Task: estimate the PBEsol result for grain-boundary diffusion of Ag along the (11-22)[1-100] symmetric tilt boundary of hcp Ru (remark: the same calculation in r2SCAN missed its lab check).
Answer: ΔE_seg (reference: most stable solute site in bulk Ru, negative = segregation favored) -0.45 eV